Calculated properties

Compound  Symmetry  System  Functional  Remark  Result
AgBiF4  P4/mmm  electrons  HSE06 + SOC  -  Seebeck coefficient α for a doping density of 1e+18/cm³ at 900 K -569 μV K⁻¹; Seebeck coefficient α for a doping density of 1e+19/cm³ at 900 K -372 μV K⁻¹; Seebeck coefficient α for a doping density of 1e+20/cm³ at 900 K -185 μV K⁻¹
RbCdZrF7  Cmcm  holes  HSE06 + SOC  The holes are so heavy that they may hop rather than move in bands, which the calculation assumes  Seebeck coefficient α for a doping density of 1e+18/cm³ at 900 K 825 μV K⁻¹; Seebeck coefficient α for a doping density of 1e+19/cm³ at 900 K 627 μV K⁻¹; Seebeck coefficient α for a doping density of 1e+20/cm³ at 900 K 428 μV K⁻¹; Seebeck coefficient α for a doping density of 1e+21/cm³ at 900 K 225 μV K⁻¹